The reaction Ru(C6H6)(chd) → C12H13Ru* + H* (by C-H scission; Ru(C6H6)(chd) = (benzene)(1,3-cyclohexadiene)ruthenium) at a full inhibitor layer of butanethiol (bound by BuSH → C4H9S* + ½ H2; 6.1 per nm²), less one molecule per cell, on bare (111) face of copper (supercell area 1.48 nm², p_gas = 10 Pa) was studied in transition-state theory on optB88-vdW//r²SCAN+rVV10 (remark: not checked against measurements; with estimated vibrations), where its Arrhenius activation energy of the reaction from the adsorbed state (250 °C) equals 2.80 eV, its log10 of the rate constant of the reaction from the adsorbed state in s⁻¹ (250 °C) equals -13.4, its log10 of the reverse rate constant in s⁻¹ (250 °C) equals 9.4 and its log10 of the reaction probability per collision (250 °C) equals -25.0. Tris(acetylacetonato)iridium adsorbed on TiN(100) (clean surface) (1.78 nm² periodic slab model) was studied in RPBE//r²SCAN+rVV10 (remark: not checked against measurements; the adsorbed molecule has a nearly broken bond), where its molecular adsorption energy (negative if bound) equals 0.75 eV. Within transition-state theory on r²SCAN+rVV10, the reaction [C4H9S]* + Ru(tmm)(CO)3 → [C4H9S]Ru(tmm)(CO)2* + CO (Ru(tmm)(CO)3 = tricarbonyl(trimethylenemethane)ruthenium) at a full inhibitor layer of butanethiol (bound by BuSH + F* → C4H9S* + HF; 4.2 per nm²) on amorphous HfO2 with 6.7 F per nm² (1.19 nm² cell, gas at 10 Pa) (remark: not checked against measurements; an unconfirmed saddle; one patch of a glass that a learned potential made; the slab has a lower form; with estimated vibrations) is found to have a Arrhenius activation energy of the reaction from the adsorbed state (250 °C) of 2.30 eV, a log10 of the prefactor of the reaction from the adsorbed state in s⁻¹ (250 °C) of 12.7, a log10 of the rate constant of the reaction from the adsorbed state in s⁻¹ (250 °C) of -9.5, a log10 of the reverse rate constant in s⁻¹ (250 °C) of 9.0 and a log10 of the reaction probability per collision (250 °C) of -21.5. The reaction Ru(tmm)(CO)3 → Ru(tmm)(CO)2* + CO (Ru(tmm)(CO)3 = tricarbonyl(trimethylenemethane)ruthenium) at a full inhibitor layer of phenol (bound by phenol + OH* → C6H5O* + H2O; 4.1 per nm²), less one molecule per cell, on amorphous SiO2 with 4.1×10¹⁴ OH/cm² (1.45 nm² periodic slab model) was studied in rev-vdW-DF2//r²SCAN+rVV10 (remark: not checked against measurements; a product has no bond to the surface, and might desorb; one patch of a glass that a learned potential made; the slab has a lower form), where its reaction energy (from the separated reactants to the adsorbed products) equals 1.78 eV and its reaction energy (from the separated reactants to the separated products) equals 2.05 eV. The reaction HfCl4 → HfCl3* + Cl* at a full inhibitor layer of aniline (bound by aniline → C6H6N* + ½ H2; 3.3 per nm²), less one molecule per cell, on bare (10-10) face of ruthenium (supercell area 0.92 nm², p_gas = 10 Pa) was studied in transition-state theory on optB88-vdW//r²SCAN+rVV10 (remark: not checked against measurements; its electronic state is in doubt; r2SCAN+rVV10's magnetism here may be an artefact; the product can fall back, so it assumes a further step that takes 1 s; with estimated vibrations), where its log10 of the net rate per site in s⁻¹, ignoring competing reactions (150 °C) equals 4.1, its log10 of the net rate per site in s⁻¹, ignoring competing reactions (250 °C) equals 4.1 and its log10 of the net rate per site in s⁻¹, ignoring competing reactions (350 °C) equals 3.0. H2O adsorbed on a full inhibitor layer of octylphosphonic acid (bound by OctPO3H2 → PC8H18O3* + ½ H2; 5.4 per nm²) on bare (110) face of tungsten (1.48 nm² periodic slab model) was studied in r²SCAN+rVV10, where its shortest distance from the molecule's O to the surface's W equals 2.23 Å, its shortest distance from the molecule's O to the surface's H equals 1.43 Å, its shortest distance from the molecule's H to the surface's O equals 1.45 Å, its elongation of the molecule's most stretched O-H bond on adsorption equals 6 % and its net Bader charge of the adsorbed molecule equals 0.02 e. Within transition-state theory on r²SCAN+rVV10, the reaction O-H* + MoO2Cl2 → O-MoO2Cl* + HCl on Si0.5Ge0.5(100) carrying OH on the Si and H on the Ge of each dimer, alternately on either side of the row (supercell area 1.22 nm², p_gas = 10 Pa) (remark: this method missed its lab check on sticking probabilities; a lower, reacted state exists; one random arrangement of the alloy) is found to have a Arrhenius activation energy of the reaction from the adsorbed state (250 °C) of 0.53 eV, a log10 of the prefactor of the reaction from the adsorbed state in s⁻¹ (250 °C) of 12.7, a log10 of the rate constant of the reaction from the adsorbed state in s⁻¹ (250 °C) of 7.6, a log10 of the reverse rate constant in s⁻¹ (250 °C) of 10.0 and a log10 of the reaction probability per collision (250 °C) of -2.3. The reaction Mo(CO)6 → Mo(CO)6* (between the inhibitors) at a full inhibitor layer of iodoethane (bound by EtI → C2H5* + I*; 2.6 per nm²) on bare Mo(110) (1.54 nm² cell, gas at 10 Pa) was studied in transition-state theory on rev-vdW-DF2//r²SCAN+rVV10 (remark: not checked against measurements; from a constrained structure, not a true saddle; the inhibitors move aside, over an unknown barrier; the top is only an upper limit; the top may be a constrained point on the way into the layer; with estimated vibrations), where its Arrhenius activation energy of the reaction from the adsorbed state (250 °C) equals 0.38 eV, its log10 of the rate constant of the reaction from the adsorbed state in s⁻¹ (250 °C) equals 9.9, its log10 of the reverse rate constant in s⁻¹ (250 °C) equals -8.7 and its log10 of the reaction probability per collision (250 °C) equals -5.9. Within transition-state theory on r²SCAN+rVV10, the reaction C5H7O2* + H* → Hacac at a full inhibitor layer of acetylacetone (enol) (bound by Hacac + OH* → C5H7O2* + H2O; 2.5 per nm²) on disordered RuO2 layer on Ru(0001), with 3.8 OH per nm² (a model of ruthenium's native oxide) (1.57 nm² cell) (remark: this method missed its lab check on layers' densities and losses; one patch of a glass that a learned potential made; other bonds change too) is found to have a Arrhenius activation energy of desorption of the gaseous product (250 °C) of 1.18 eV, a log10 of the prefactor of desorption of the gaseous product in s⁻¹ (250 °C) of 19.6 and a log10 of the rate constant of desorption of the gaseous product in s⁻¹ (250 °C) of 8.2. H2 adsorbed on amorphous WO3 with 4.1 OH per nm² (a model of tungsten's native oxide), carrying the product of O-H* + MoOCl4 → O-MoOCl3* + HCl (1.46 nm² cell) was studied in transition-state theory on optB88-vdW//r²SCAN+rVV10 (remark: not checked against measurements; one patch of a glass that a learned potential made; the precursor's own reaction is doubtful; the reference surface relaxed to a lower form), where its Arrhenius activation energy of molecular desorption (250 °C) equals 0.05 eV, its log10 of the rate constant of molecular desorption in s⁻¹ (150 °C) equals 12.3, its log10 of the rate constant of molecular desorption in s⁻¹ (250 °C) equals 12.4, its log10 of the rate constant of molecular desorption in s⁻¹ (350 °C) equals 12.5 and its log10 of the rate constant of molecular desorption in s⁻¹ (450 °C) equals 12.5. The reaction MoOF3* + H2 → MoHF3(OH)* on amorphous Al2O3 at 7.2 OH per nm² with surface O-MoOF3* formed via O-H* + MoOF4 → O-MoOF3* + HF (supercell area 1.11 nm², p_gas = 10 Pa) was studied in transition-state theory on rev-vdW-DF2//r²SCAN+rVV10 (remark: not checked against measurements; a lower path may exist; one patch of a glass that a learned potential made; the product can fall back, so it assumes a further step that takes 1 s; the slab has a lower form; with estimated vibrations), where its log10 of the net rate per site in s⁻¹, ignoring competing reactions (150 °C) equals -25.1, its log10 of the net rate per site in s⁻¹, ignoring competing reactions (250 °C) equals -22.6, its log10 of the net rate per site in s⁻¹, ignoring competing reactions (350 °C) equals -20.8 and its log10 of the net rate per site in s⁻¹, ignoring competing reactions (450 °C) equals -19.6. Within ωB97M-V//r²SCAN+rVV10, the reaction Si(NCO)4 → SiC4N4O4* (in which the surface's Si-N bond parts) on non-crystalline Si3N4 with 4.3 surface NH2 and 4.3 surface NH per square nanometer (1.16 nm² periodic slab model) (remark: r2SCAN+rVV10 missed its lab check on barriers; its edge-sharing tetrahedra may be unusually reactive; one patch of a glass that a learned potential made; the adsorbed and transition states count from slightly different forms of the surface; the reference surface relaxed to a lower form; the slab has a lower form; the surface rearranged as it relaxed) is found to have an activation barrier (from the adsorbed state) of 0.88 eV. Within transition-state theory on r²SCAN+rVV10, RuO4 adsorbed on H-terminated 4H-SiC(0001) (one H per surface Si atom) (0.98 nm² periodic slab model) (remark: not checked against measurements; on the hexagonally stacked one of this polytype's two terraces) is found to have a log10 of the rate constant of molecular desorption in s⁻¹ (150 °C) of 12.8. The reaction [C2H5O]* + Ru(tmm)(CO)3 → [C2H5O]Ru(tmm)(CO)2* + CO (Ru(tmm)(CO)3 = tricarbonyl(trimethylenemethane)ruthenium) at a full inhibitor layer of ethanol (bound by EtOH + OH* → C2H5O* + H2O; 5.7 per nm²), less one molecule per cell, on OH-terminated wz-CoO(0001), 5.7 bridge-bonded OH per nm², a model for cobalt's native oxide (supercell area 1.40 nm², p_gas = 10 Pa) was studied in transition-state theory on HSE06-D3(BJ)//r²SCAN+rVV10 (remark: not checked against measurements; from a constrained structure, not a true saddle; other bonds change too; with estimated vibrations), where its log10 of the rate constant of the reaction from the adsorbed state in s⁻¹ (250 °C) equals -21.9.